Calculated properties

NbV3O8 [Cm, monoclinic] | GGA-PBEsol | electronic density of states near the Fermi level (within about 0.4 eV): 0.425 states/eV per atom | spin polarisation in the vicinity of the Fermi level: 86.33 %
Sr3FeWO7 [I4mm, tetragonal] | GGA-PBE | electronic density of states near the Fermi level (within about 0.4 eV): 0.312 states/eV per atom | spin polarisation in the vicinity of the Fermi level: -47.21 % | highest spin moment of any atom: 3.309 μ_B
tungsten(VI) sulfide (WS3) [P6/mmm, hexagonal] | GFN1-xTB (tight binding) | electronic density of states near the Fermi level (within about 0.4 eV): 0.304 states/eV per atom | energy relative to the P4/nmm phase: 26.39 meV per atom
ordered Sn0.5Si0.5Pb2 [P3m1, trigonal], at a pressure of 3 GPa | optB88-vdW | electronic density of states near the Fermi level (within about 0.4 eV): 0.239 states/eV per atom
RuMo3Si8 [Cmmm], +2% uniaxial strain along [010], other dimensions held | GGA-PBE | electronic density of states near the Fermi level (within about 0.4 eV): 0.369 states/eV per atom
FeNbAs2Cl2 [P-6m2, hexagonal], FM ordering | r²SCAN | electronic density of states near the Fermi level (within about 0.4 eV): 0.517 states/eV per atom | spin polarisation in the vicinity of the Fermi level: -17.53 % | highest spin moment of any atom: 2.194 μ_B
Mg10AlAs [Amm2, orthorhombic], uniaxial [010] strain of +2.4% | GGA-PBE | electronic density of states near the Fermi level (within about 0.4 eV): 0.395 states/eV per atom
B2 MnPd | PW91 | electronic density of states near the Fermi level (within about 0.4 eV): 0.599 states/eV per atom | highest spin moment of any atom: 3.793 μ_B; vs measured: MnPd (CuAuI type, P4/mmm): ordered moment = 4.4 μB (for Mn, 298 K, neutron diffraction)
IrCo2NiSi8 [P4/mmm], at 4 GPa | LDA | electronic density of states near the Fermi level (within about 0.4 eV): 0.284 states/eV per atom
TaMo3S8 [P-6m2, hexagonal] | PBE+D3(BJ) | electronic density of states near the Fermi level (within about 0.4 eV): 0.174 states/eV per atom
ordered GeS0.8Se1.2 [P-3m1, trigonal], (0001) plane strained biaxially by +3.6%, remaining dimensions unchanged | rev-vdW-DF2 | electronic density of states near the Fermi level (within about 0.4 eV): 0.289 states/eV per atom | ΔE vs. the undeformed cell: 25.21 meV per atom | average of the two in-plane principal stresses (tension taken as positive): 4.823 GPa
Ta5NbN6 [Cm, monoclinic], under biaxial strain of +0.5% in the (010) plane | GGA-PBE | electronic density of states near the Fermi level (within about 0.4 eV): 0.118 states/eV per atom | ΔE vs. the undeformed cell: 1.084 meV per atom | average of the two in-plane principal stresses (tension taken as positive): 3.244 GPa
Ti3Ta3Al2C4 [P-3m1, trigonal], under biaxial strain of -0.8% in the (11-20) plane | GGA-PBE | electronic density of states near the Fermi level (within about 0.4 eV): 0.290 states/eV per atom | ΔE vs. the undeformed cell: 2.470 meV per atom | average of the two in-plane principal stresses (tension taken as positive): -3.399 GPa
CaMn4O8 [R-3m, rhombohedral], under biaxial strain of -0.5% in the (0001) plane | GGA-PBE | electronic density of states near the Fermi level (within about 0.4 eV): 0.355 states/eV per atom | spin polarisation in the vicinity of the Fermi level: -99.23 % | highest spin moment of any atom: 2.462 μ_B
SnGe3Si2P8 [Pm] | LDA | electronic density of states near the Fermi level (within about 0.4 eV): 0.193 states/eV per atom
W2V2Se3Te5 [P3m1] | rev-vdW-DF2 | electronic density of states near the Fermi level (within about 0.4 eV): 0.396 states/eV per atom | spin polarisation in the vicinity of the Fermi level: -22.01 % | highest spin moment of any atom: 0.810 μ_B